MgCdTe2 (P-4m2); DD-r²SCANH with spin-orbit coupling; excess of the least direct gap over the band gap by DD-r2SCANH: 0.00 eV
trigonal Lu8Y7SbO24 (P-3m1); r²SCAN0; density: 7.20 g/cm³; energy above competing phases: 135 meV/atom
zinc-blende cadmium sulfide, interstitial hydrogen (H_i); r²SCAN, against HSE06's band edges; defect's donor level, below the conduction-band bottom: 0.07 eV; defect's deepest level, from the nearer band edge: 0.07 eV; defect's acceptor level, above the valence-band top: 2.04 eV; formation energy of interstitial H⁺ at the valence-band top: 0.16 eV
hexagonal BaSb2O(BO3)2 (P63/m); r²SCAN; density: 5.01 g/cm³; energy above competing phases: 71 meV/atom; cohesive energy: 5.46 eV/atom
tetragonal Mg3MnTe4(102) slab (I-42m); r²SCAN+rVV10; surface energy: 0.48 J/m²
cubic WSi(110) slab (P213); r²SCAN; work function: 4.87 eV
hexagonal Hf5Al3N(21-31) slab (P63/mcm); r²SCAN; surface energy: 2.09 J/m²
Heusler ScCu2Al; r²SCAN; shear modulus: 57 GPa; Young's modulus: 148 GPa